Y3TaO7 (yttrium tantalum oxide) (P-1, triclinic)
functional: r2SCAN
m_e* at 5° from c: 0.98 m0
effective electron mass at 8° to the b* axis: 2.3 m0

AmBrCl2 (Pm, monoclinic)
functional: r²SCAN+rVV10
electron effective mass along b: 14 m0
electron mass 10° off the [101] direction: 32 m0
electron mass 9° off the [10−1] direction: 45 m0

Na2Sc2NpS6 (sodium scandium neptunium sulfide) (C2/m, monoclinic)
functional: r2SCAN
electron effective mass along b: 1.7 m0
effective electron mass in the a direction: 4.0 m0

KSc(CO3)2 (R-3)
functional: r2SCAN
conduction-band effective mass parallel to the ab plane: 1.0 m0
electron effective mass along the c axis: 2.9 m0

CsHgAsCl6 (P312, trigonal)
functional: r²SCAN+rVV10
conduction-band effective mass parallel to the ab plane: 1.3 m0
electron effective mass along the c axis: 1.8 m0

K2CuPu3O12 (potassium copper plutonium oxide) (C2/m, monoclinic)
functional: r2SCAN
effective electron mass in the a direction: 2.3 m0
electron effective mass along b: 3.6 m0

LiSrAgGeS4 (I-4, tetragonal)
functional: r2SCAN
conduction-band effective mass parallel to the ab plane: 0.52 m0
electron effective mass along the c axis: 0.46 m0

sodium cerate (Na2CeO3) (C2/m, monoclinic)
functional: r2SCAN
electron effective mass along b: 15 m0
effective electron mass in the a direction: 16 m0

In5Se5Cl (P21/m)
functional: r²SCAN+rVV10
electron effective mass along b: 0.30 m0
effective electron mass at 19° to the ab-plane normal: 0.53 m0
electron effective mass in a direction tilted 19 degrees from the a axis: 0.76 m0

SrVF6 (strontium vanadium fluoride) (P-1, triclinic)
functional: r²SCAN+U
electron mass 9° off the [10−1] direction: 6.5 m0
electron mass 19° off the [101] direction: 8.2 m0
electron effective mass m_e* (11° off the b-axis): 12 m0

CaZnPF (P4/nmm, tetragonal)
functional: r2SCAN
conduction-band effective mass parallel to the ab plane: 0.21 m0
electron effective mass along the c axis: 1.6 m0

Rb2Pt3US6 (Fmmm)
functional: r2SCAN
effective electron mass in the a direction: 1.2 m0
electron effective mass along the c axis: 1.5 m0

C4H5N3I2 (P-1)
functional: r²SCAN+rVV10
electron effective mass in a direction tilted 17 degrees from the a axis: 0.50 m0
effective electron mass at 17° to the b* axis: 1.7 m0
effective electron mass along c*: 38 m0

Rb2AgAlSb2 (Ibam)
functional: r²SCAN+rVV10
electron effective mass along the c axis: 0.15 m0
effective electron mass in the a direction: 0.21 m0
electron effective mass along b: 5.5 m0

Ca8Zn4Ge5Si3O28 (P1, triclinic)
functional: r2SCAN
electron mass 16° off the [110] direction: 0.42 m0
electron mass 15° off the [1−10] direction: 0.43 m0
electron mass 11° off the [01−1] direction: 0.48 m0

C28H8F10S4 (P-1, triclinic)
functional: r²SCAN+rVV10
m_e* at 18° from c: 0.52 m0
m_n* at 6° to the bc-plane normal: 2.8 m0
electron effective mass m_e* (18° off the b-axis): 9.2 m0